DFT results

crystal; symmetry; system; method; remark; energy to raise an electron from the highest filled state to the vacuum level [eV]
SiO2 (silica); P41212; (101) face, α-cristobalite structure, 16.1 Å slab, relaxed in the 1×1 cell, cut between atomic planes 0.43 Å apart, with O outermost on both sides; r2SCAN meta-GGA; "may depend on the slab's thickness; the slab may have begun to change phase, so it may depend on the thickness; the clean faces are a reconstruction, which may need heat to form; may be a surface state"; 8.48